DFT results

| Formula | Symmetry | System | Functional | Remark | Result |
|---|---|---|---|---|---|
| a single Co adatom on one layer of pseudomorphic Pt on Ru(0001) | - | - | transition-state theory on RPBE with r2SCAN+rVV10's prefactor | not checked against measurements; the added element's arrangement is assumed; only a scale, as the barrier is under 3 kT | rate per path of hopping in the easiest direction (100 °C) 1.4e+11 s⁻¹; rate per path of hopping in the easiest direction (250 °C) 3e+11 s⁻¹; rate per path of hopping in the easiest direction (400 °C) 4.7e+11 s⁻¹ |
| a-InGaZnO4 (cooling rate 3 K/ps) | - | In atom (neighbours O at 2.06, 2.15, 2.17, 2.18, 2.42 and 2.50 Å; nearest metal In at 3.11 Å; 3.95 Å from the defect) at an O vacancy (charge +1; the missing O was bonded to 2 In, 1 Ga and 1 Zn; nearest metals Ga at 1.5 Å, Zn at 2.0 Å, In at 2.1 Å, In at 2.6 Å and Zn at 3.3 Å) | HSE06 on r2SCAN geometries | a learned potential made the glass; this form is never the stable one in HSE06 | net s spin on the atom (in its PAW sphere) 0.004 electrons; net p spin on the atom (in its PAW sphere) 0.002 electrons; net d spin on the atom (in its PAW sphere) 0.002 electrons |
| Si(110):H with one Si–H bond per top-layer atom | - | B2H6 adsorbed, supercell area 1.25 nm², p_gas = 10 Pa | transition-state theory on r2SCAN+rVV10 | not checked against measurements | log10 of the equilibrium fractional coverage by the intact molecule, ignoring reactions (250 °C) -8.9 |
| OH-terminated amorphous Al2O3 (7.2 OH nm⁻²) | - | isopropoxodimethylaluminium adsorbed on a full inhibitor layer of acetic acid (bound by AcOH + OH* → C2H3O2* + H2O; 5.4 per nm²), in-plane cell area 1.11 nm² | transition-state theory on ωB97M-V//r2SCAN+rVV10 | not checked against measurements; one patch of a glass that a learned potential made; the reference layer relaxed to a lower form; the slab has a lower form; with estimated vibrations | Arrhenius activation energy of molecular desorption (250 °C) 1.46 eV; log10 of the rate constant of molecular desorption in s⁻¹ (150 °C) 5.4; log10 of the rate constant of molecular desorption in s⁻¹ (250 °C) 8.7; log10 of the rate constant of molecular desorption in s⁻¹ (350 °C) 11.0 |
| molybdenum | Im-3m, #229 | exchange of a solute Ta atom with a neighboring Mo vacancy, jump distance 2.73 Å, fractional displacement (0.5, 0.5, 0.5) | DFT (r2SCAN) | not checked against measurements | energy barrier 1.42 eV |
| glassy SiO2 | - | reaction Si-O + HF → Si-F + H-O of one molecule with one Si-O bond, at one typical 1.63 Å bond of the attacked SiO4 unit, leaving O shared by 2 Si with a bond angle of 126°, product-state values | r2SCAN+rVV10 | a learned potential made the glass | Bader charge of the attacked Si 3.27 e; Bader charge of the leaving O -1.47 e; Bader charge of the molecule's F -0.86 e; Bader charge of the transferred H 0.68 e |
| ferroelectric orthorhombic hafnium oxide | - | Ti dopant on a Hf site (Ti_Hf), most stable configuration of each charge state | hybrid DFT (HSE06) | the supercell may bias an open shell's anisotropy; not checked against measurements | change in formation energy at a hydrostatic volume change of -1.5% (charge -1, Fermi level at the valence band top) -24 meV; change in formation energy at a hydrostatic volume change of +1.5% (charge -1, Fermi level at the valence band top) 21 meV; change in formation energy at -2% biaxial strain in the (001) plane (charge -1, Fermi level at the valence band top) -117 meV; change in formation energy at +2% biaxial strain in the (001) plane (charge -1, Fermi level at the valence band top) 46 meV; change in formation energy at -1% strain under uniaxial stress along [100] (charge -1, Fermi level at the valence band top) -27 meV; change in formation energy at +1% strain under uniaxial stress along [100] (charge -1, Fermi level at the valence band top) 20 meV |